O-deficient site (V_O) with 2 H added, close to the a-HfO2/a-SiO2 interface, z = 1.5 Å into amorphous SiO2, with z = 0 at interface 1 by HSE (remark: one site in one model; not checked against measurements) => total energy gain from adding 2 free H atoms, charge state +2 throughout 5.12 eV, total energy gain from adding 2 free H atoms, charge state +1 throughout 4.75 eV, energy required to remove 2 H as free atoms, with E_F at the mid-gap of amorphous HfO2 5.12 eV